Si₂CGe (#6), (001) biaxial strain, ε = -2.25%
functional: DFT (PBEsol)
DOS near EF (about ±0.4 eV): 0.147 states/eV per atom
average in-plane normal stress (+ tensile, − compressive): -6.344 GPa

TiNbVN3 (P3m1)
functional: DFT (PBEsol)
DOS near EF (about ±0.4 eV): 0.463 states/eV per atom